Calculated properties

1. ordered PbSe₀.₅Te₀.₅ (space group R3̄m), Bi atom occupying a Pb lattice site (Bi_Pb), 1/14 substitution: DFT-PBEsol (remark: doubtful) substitution energy 0.94 eV
2. AlGaPAs (space group P3m1), In atom occupying a Ga lattice site (In_Ga) (next to 3 As and 1 P), 1/8 substitution: DFT (r2SCAN) substitution energy 0.49 eV
3. Ti₃TaSi₄ (space group Pmmm), Sc atom occupying a Ti lattice site (Sc_Ti) (site 2 of 3), 1/12 substitution: DFT-PBEsol substitution energy 0.36 eV
4. CdPbSe₂ (space group R3̄m), Bi atom occupying a Pb lattice site (Bi_Pb), 1/7 substitution: PET-OMAD-S (machine-learned potential) substitution energy 0.43 eV
5. Ir₇Sc₄Si₆ (space group Im3̄m), Hf atom occupying a Sc lattice site (Hf_Sc), 1/8 substitution: LAK (remark: doubtful: it includes the strain energy of another functional's geometry) substitution energy 0.02 eV
6. ZrSi₂ (space group Fddd), Ge atom occupying a Si lattice site (Ge_Si), 1/24 substitution: DFT-PBE substitution energy 0.09 eV
7. BeGeP₂ (space group I4̄2d), B atom occupying a Be lattice site (B_Be), 1/8 substitution: MACE-MPA-0 (machine-learned potential) substitution energy 1.02 eV
8. SnPbSeTe (space group R3m), I atom occupying a Te lattice site (I_Te), 1/7 substitution: PET-OMat-S (machine-learned potential) substitution energy -0.09 eV
9. ordered BaSe₀.₇₅S₁.₂₅ (space group P1), Sb atom occupying a S lattice site (Sb_S) (site 4 of 5), 1/15 substitution: r2SCAN+rVV10 (remark: doubtful: it includes the strain energy of another functional's geometry) substitution energy 1.95 eV
10. ordered InP₀.₅As₀.₅ (space group P1), S atom occupying a P lattice site (S_P) (site 3 of 3), 1/6 substitution: DFT (r2SCAN) substitution energy 0.03 eV
11. NbTaLiKO₆ (space group R3), Sr atom occupying a K lattice site (Sr_K), 1/4 substitution: PET-OMat-S+D3(BJ) (machine-learned potential) substitution energy -2.39 eV
12. alpha-quartz SiO₂, N atom occupying an O lattice site (N_O), 1/18 substitution: SevenNet-l3i5+D3(BJ) (machine-learned potential) substitution energy 5.39 eV